Simulation summary

crystal, symmetry, system, method, remark, result
"SiO₂ (amorphous, 4.1 surface OH per nm²)", -, "Si atom (in a molecule with no bond to the surface; bonded to O and 3 C) of intact adsorbed SiMe3(OMe), coverage 0.69 per nm²", r2SCAN on r2SCAN+rVV10 geometries, "one small patch, and a learned potential made the glass; the surface is metastable, as it has a lower form", "Bader charge of Si (ground state) 2.89 e; Bader charge of Si (with the core hole, counting its charge) 2.17 e; adsorbate's gain of Bader electrons with the core hole (which overstates the charge transfer) 0.06"
a-InGaZnO₄ (cooling rate 3 K/ps), -, "O atom (bonded to 3 Ga; 3.03 Å from the defect) at an O vacancy (charge 0; the missing O was bonded to 3 In; nearest metals In at 1.7 Å, In at 2.1 Å, In at 2.4 Å, Ga at 2.9 Å and Ga at 3.5 Å)", HSE06 on r2SCAN geometries, such values missed their lab check; a learned potential made the glass, quadrupole coupling C_Q of ¹⁷O 5.36 MHz
hydroxylated m-HfO₂(1̄11) (2.3 terminal OH and 2.3 μ-OH per nm²), -, "band of the Hf-Cl stretch of Cl bonded to Hf (mixed with the skeletal bend at Hf bonded to seven O; 2 modes per cell) at the reacting site after the step O-HfCl3* + H2O → O-HfCl2(OH)* + HCl (earlier: HfCl4 binds at O-H and loses Cl as HCl), 1.3 nm² cell", DFT-PBEsol, the product may have lower forms, mean length of the stretching bonds 2.347 Å
bare Mo(110), -, "reaction Ru(tmm)(CO)3 → Ru(tmm)(CO)2* + CO* (Ru(tmm)(CO)3 = tricarbonyl(trimethylenemethane)ruthenium) at a full inhibitor layer of trimethoxy(propyl)silane (bound by Si(nPr)(OMe)3 → SiC5H13O2* + CH2O* + ½ H2; 2.0 per nm²), 1.54 nm² cell", r2SCAN+rVV10, "not checked against measurements; the inhibitors move aside, over an unknown barrier", reaction energy (from the separated reactants to the adsorbed products) -1.09 eV
"formation of [Ti(H₂NSO₃)(OH)₃(H₂O)₂] from [Ti(OH)₄(H₂O)₂], H₂NSO₃⁻ and H⁺ in aqueous solution with release of H₂O", -, "ligand, in any protonation state: sulfamate", DLPNO-CCSD(T)/CBS//B3LYP-D4 plus ωB97M-V/SMD solvation with no outer waters and a literature proton hydration energy, "not checked against measurements, and ωB97M-V/SMD's mean absolute error on binding constants is 8.1 log units", log10 of the equilibrium constant at 25 °C 4.3
CH₃NC(CH₃)N adsorbed on CsCl-type RuSi(110) with Ru/Si termination, -, -, RPBE//rev-vdW-DF2, the same calculation in rev-vdW-DF2 missed its lab check, "formation energy (against CH4(g), NH3(g) and H2(g)) 4.85 eV"
rutile GeO2, P42/mnm, "Al on Ge's site, in its lowest form at each charge", DFT-HSE06, not checked against measurements, transition level above valence band (0/-1) 0.24 eV; pressure coefficient of the transition level's height above the valence band (0/-1) -5 meV/GPa; pressure coefficient of the transition level's depth below the conduction band (0/-1) 58 meV/GPa
"hydrogenated amorphous silicon carbonitride (a-SiCN:H, 21 at.% H, Si₄₆N₃₂C₂₆H₂₈ cell)", -, "reaction Si-N + H2O → Si-OH + H-N of one molecule with one Si-N bond, mean over 3 typical bonds", PBE0-D3(BJ) on r2SCAN+rVV10 geometries, "barely checked against measurements; the glass is a bond-switching model; this glass's gap and easiest reactions may be those of defects; probably about 0.2 eV too low, to judge by coupled cluster on molecules; many such bonds gave no path; at some sites the attacked bond doesn't fully break; at some sites a higher saddle may lie on the way; at some sites it includes the molecule's move from another atom, where it may react more easily", activation barrier (from the molecule's lowest state beside the bond) 1.80 eV
CH₂NCHC(CH₂)O* dissociation to CH₂C(O)CHNCH* + H* at the (111) surface of copper, -, -, optB88-vdW//rev-vdW-DF2, not checked against measurements, reaction energy (each species adsorbed separately) 0.78 eV
bare Ru(0001), -, "reaction Hf(NMe2)4 → Hf(NMe2)3* + NMe2* (Hf(NMe2)4 = tetrakis(dimethylamido)hafnium) at a full inhibitor layer of 1,2,4-triazole (bound by triazole → C2H3N3*; 3.8 per nm²), 1.57 nm² cell", optB88-vdW//r2SCAN+rVV10, "not checked against measurements; an unconfirmed saddle; the inhibitors move aside, over an unknown barrier", "transition-state energy (relative to the separated reactants) 0.44 eV; activation barrier (from the adsorbed state) 1.48 eV; shift of the transition-state energy by the inhibitor (inhibited less uninhibited surface, each at its best site) 3.00 eV"
gaseous GaMe3(CO), -, name: carbonyltrimethylgallium, binary-encounter-Bethe (BEB) theory on Hartree-Fock orbitals with an ωB97M-V threshold, not checked against measurements, peak total electron-impact ionization cross section 14.9 Å²; electron energy at the peak of the ionization cross section 76 eV
neutral F atom interacting with a neutral As atom in vacuum, -, "lowest electronic state found, relative to the separate atoms", scalar-relativistic LDA, not checked against measurements, interaction energy (0.15 Å apart) 9922.1 eV; interaction energy (0.2 Å apart) 5691.3 eV; interaction energy (0.25 Å apart) 3645.2 eV; interaction energy (0.3 Å apart) 2410.7 eV; interaction energy (0.35 Å apart) 1629.5 eV; interaction energy (0.4 Å apart) 1134.2 eV
CH4 adsorbed on Ir(111) precovered with 7.8 CH3 per nm², -, 1.03 nm² cell, r2SCAN+rVV10//rev-vdW-DF2, the same calculation in rev-vdW-DF2 missed its lab check on clean surfaces, adsorption energy (negative if bound) -0.13 eV; change in adsorption energy from the clean surface (positive if weaker) 0.05 eV
c-Si, -, "C-Zn pair (C_Si–Zn_Si), charge -1, Cs but nearly C3v symmetry, local vibrational mode: the highest of 3", DFT-r2SCAN, -, isotope shift of the harmonic wavenumber (¹³C in place of ¹²C at the defect's C) -21.1 cm-1; isotope shift of the harmonic wavenumber (³⁰Si in place of ²⁸Si at a Si 1.94 Å from the defect's C) -2.5 cm-1
gas-phase reaction InH2(iBu) → InH + isobutane, -, -, transition-state theory on PBE0-D3(BJ), not checked against measurements, log10 of the high-pressure rate constant in s⁻¹ (200 °C) -9.5; log10 of the high-pressure rate constant in s⁻¹ (300 °C) -5.5; log10 of the high-pressure rate constant in s⁻¹ (400 °C) -2.6
amorphous oxide of In and Ga in the atomic ratio 1:1, -, "O atom (neighbours Ga at 1.84 Å (which has 4 O), In at 2.08 Å (6 O), In at 2.10 Å (5 O); 2.47 Å from the defect) at an O vacancy (charge 0; the missing O was bonded to 3 In and 1 Ga; nearest metals Ga at 1.7 Å, In at 2.0 Å, In at 2.5 Å, In at 2.7 Å and In at 3.2 Å), 1 eV broadening, energy scale calibrated to ZnO's measured peak", r2SCAN with half a core hole, not checked against measurements; a learned potential made the glass; it may ionize in a larger cell, peak cross-section of the O K-edge absorption (1st of 2 peaks) 0.85 Mb; peak cross-section of the O K-edge absorption (2nd of 2 peaks) 1.24 Mb
HfZrO₄, #7, "Mn at an interstitial site (Mnᵢ), an ordered alloy, in the lowest form on its migration path", DFT-PBEsol, a rival form or path lies close; not checked against measurements, relaxation volume (charge 0) 9.4 Å³
an extra Rh atom in hydrogenated amorphous silicon nitride (SiN:H) with 20% H, -, "charge 0, mean over cells", DFT-r2SCAN, the glass is a bond-switching model; the guest binds to a flaw of the glass in some cells, Bader charge of Rh (at the start of migration) -0.33 e; net spin moment (at the start of migration) 1 μB; distance from Rh to its nearest atom (at the start of migration) 1.78 Å; strain energy of the glass (at the start of migration) 3.09 eV
wurtzite Ga0.75Sc0.25N with Al on 8.33% of the cation sites, -, "stress-free, one quasi-random Ga32Sc12Al4N48 cell, single domain", DFT-PBEsol, not checked against measurements, elastic constant C11 289 GPa; elastic constant C12 137 GPa; elastic constant C13 117 GPa; elastic constant C33 252 GPa; elastic constant C44 78 GPa
the aqueous cleavage of the Si-H bond of Si(SiH3)2F-H (a cluster model of silicon) by water, -, "3 further explicit waters, in pure water, associative path", ωB97M-V/C-PCM//B3LYP-D4, "this method missed its lab check; in ωB97M-V/SMD it lies below a neighboring minimum, so is no barrier from that side", "Gibbs energy of the first transition state relative to the separated reactants (Si-O forms and 2 H transfers, 25 °C) 73.5 kJ/mol"
gaseous triethoxyarsine (As(OEt)3), -, "C atom (bonded to 3 H and C; one of 3 alike), isolated molecule", r2SCAN ΔSCF on r2SCAN+rVV10 geometries, "its lab check passed, but lacked some of these elements", "core-level C 1s binding energy (from the vacuum level, calibrated to one measured line) 290.57 eV; core-level C 1s binding-energy shift (relative to C bonded to 4 H in gaseous CH4) -0.27 eV; initial-state part of the C 1s shift (relative to C bonded to 4 H in gaseous CH4) 0.33 eV; final-state (screening) part of the C 1s shift (relative to C bonded to 4 H in gaseous CH4) -0.60 eV"
Sn_Al at the (211) twin boundary in θ-CuAl₂, -, one solute atom per 0.74 nm², RPBE, not checked against measurements, Rice-Wang change in the work of separation per solute atom (negative if embrittling) (solute at its most stable site on either fracture surface) -0.78 eV
"uncovered Cu(111) compared with a SiOCH surrogate, methylated amorphous SiO₂ carrying 2.8 Si-bound CH₃ and 1.4 OH per nm²", -, "initial uptake of bis(ethylcyclopentadienyl)ruthenium after the inhibitor benzotriazole (100 Pa; a layer with a one-molecule gap in each cell wherever it stays), precursor at 10 Pa", transition-state theory on rev-vdW-DF2//r2SCAN+rVV10 (no better than guessing on published processes), "this method missed its lab check on sticking probabilities; first steps on ideal surfaces, not a film's selectivity; one patch of a glass that a learned potential made; the slab may have a lower form; this approach missed its lab check on selectivity; uptake on Cu(111) may be too high; uptake on SiOCH may be too high", log10 of the uptake rate on Cu(111) over that on SiOCH (250 °C) -7.0; log10 of the uptake rate on Cu(111) over that on SiOCH (350 °C) -6.4
gaseous Mo(CO)5(PMe3), -, name: pentacarbonyl(trimethylphosphine)molybdenum, r2SCAN-D4//ωB97X-D3(BJ), not checked against measurements, vertical ionization energy 7.85 eV; adiabatic ionization energy 7.61 eV
Rh, #225, "(111) cleavage through a layer of substitutional Li on Rh sites, 4.0 Li per nm² or 1 per 4 primitive cells of the plane, neutral cell, cut between atomic planes 2.19 Å apart", DFT-r2SCAN, not checked against measurements, change in the rigid work of separation per Li atom (from the pure crystal's) -0.29 eV; peak traction (in rigid separation) 31.9 GPa; relative change in the peak traction (from the pure crystal's) -7.6 %
gas-phase ion-pair formation e⁻ + Zr(OMe)3(SMe) → Zr(OMe)3⁺ + SMe⁻ + e⁻, -, -, PBE0-D3(BJ)//ωB97X-D3(BJ), not checked against measurements, thermochemical threshold energy at 0 K 7.75 eV
electron-impact fragmentation of CH₂SiH₃ gas into the positive ion SiH₃⁺ and the negative ion CH₂⁻, -, parent molecule: silylmethyl radical, CCSD(T)//ωB97X-D3(BJ), not checked against measurements, thermochemical threshold energy at 0 K 11.59 eV
"clean Si(001)-2×1, with one C atom in the nearest like top site that isn't bonded to the site", -, "reaction AsH3(g) → AsH2* + H* (dissociative adsorption) at the two atoms of one dimer (bare Si and bare Si), 2.36 nm² cell", transition-state theory on RPBE//r2SCAN+rVV10, r2SCAN+rVV10 missed its lab check on barriers, "log10 of the rate constant of crossing the barrier in s⁻¹ (from the adsorbed state, 800 °C) 10.5; log10 of the rate constant of crossing the barrier in s⁻¹ (from the adsorbed state, 1000 °C) 10.9"
interstitially incorporated Cd in amorphous Al₂O₃, -, "charge +1, mean over cells' lowest sites", DFT-r2SCAN, this method missed its lab check; a learned potential made the glass, distance from Cd to its nearest atom 2.28 Å
gaseous [BCl2Br]2, -, -, PBE0-D3(BJ), -, B-Cl distance (centre to ligand) 1.733 Å; B-Br distance (centre to ligand) 1.902 Å; intrinsic atomic orbital charge on the central B 0.07 e; Bader charge on the central B 1.94 e; distance between the two central atoms 3.959 Å
a-In–Ga–Zn–O with cation ratio In:Ga:Zn = 2:1:3, -, "O atom (bonded to 4 In; 3.38 Å from the defect) at interstitial H (charge -1; as a hydroxyl; nearest metals Zn at 2.5 Å, Zn at 2.6 Å, In at 2.7 Å, In at 2.9 Å and Zn at 2.9 Å)", HSE06 on r2SCAN geometries, "such values missed their lab check; a learned potential made the glass; it may ionize in a larger cell; metals trap two of the electrons, and in HSE06 such forms are almost never as stable as charge +1; the sign means little, as η is near 1", quadrupole coupling C_Q of ¹⁷O 1.08 MHz
adsorbate-free Si(001)-(2×1) with one As atom immediately below the reaction site, -, "reaction AsH3(g) → AsH2* + H* (dissociative adsorption) at the two atoms of one dimer (bare Si and bare Si), 2.36 nm² cell", transition-state theory on RPBE//r2SCAN+rVV10, r2SCAN+rVV10 missed its lab check on barriers, "log10 of the rate of crossing the barrier in s⁻¹ (from the gas at 1 Torr, per free site, 400 °C) 0.3; log10 of the rate of crossing the barrier in s⁻¹ (from the gas at 1 Torr, per free site, 600 °C) 0.9; log10 of the rate of crossing the barrier in s⁻¹ (from the gas at 1 Torr, per free site, 800 °C) 1.2; log10 of the rate of crossing the barrier in s⁻¹ (from the gas at 1 Torr, per free site, 1000 °C) 1.5"